DFT results

We ran HSE12s on hexagonal Fe3Sn (remark: doubtful: the cells may be in different spin or electronic states, so their differences needn't come from the stated change) and found that its lowest optical-branch frequency at the BZ center (negative for an imaginary mode) is 50.54 cm^-1.
We ran PBEsol on BNTa4 (space group I-4m2, no. 119) and found that its lowest optical-branch frequency at the BZ center (negative for an imaginary mode) is 123.4 cm^-1, its ab-plane electron-phonon resistivity at 300 K is 78.80 μΩ cm, its ρph(300 K) along c is 202.3 μΩ cm, its λe-ph is 0.943 and its electronic MFP λe (T = 300 K) is 1.600 nm.
As measured, CdS (P63mc) has a refractive index of 2.34 (at 1064 nm). As measured, CdS (hexagonal, P63mc) has an electronic permittivity of 5.3 (298 K). When cadmium sulfide (CdS) (space group R3m, no. 160) is calculated with r²SCAN, the lowest optical-branch frequency at the BZ center (negative for an imaginary mode) is 33.87 cm^-1, the one-third of the trace of the high-frequency dielectric tensor is 5.448 and the long-wavelength refractive index n∞ averaged over polarisation directions is 2.334.
We ran r²SCAN on HfZr4Cu (space group P4/mmm) and found that its lowest optical-branch frequency at the BZ center (negative for an imaginary mode) is 65.49 cm^-1.